Q: What does rev-vdW-DF2 give for the reaction Rh(cod)(Cp)* + O* → Rh(Cp)* + cyclo[CH(O)CH2CH2CHCHCH2CH2CH]* on Rh(211) precovered with 7.9 O per nm² (1.78 nm² cell, cod: 1,5-cyclooctadiene) (remark: the barrier may be too high, as the path starts above the reactants' lowest state; the layer rearranges into a higher form than its reference, and a lower one may exist; the barrier may be too low, as DFT didn't follow the whole path; DFT didn't follow the whole path)?
A: The Rh-C distance in the transition state (breaking bond) is 2.18 Å, the C-O distance in the transition state (forming bond) is 2.20 Å, the magnitude of the transition state's imaginary frequency (rigid slab) is 247 cm-1, the net Bader charge on the adsorbate in the transition state is 0.38 e and the zero-point correction to the forward barrier is 0.04 eV.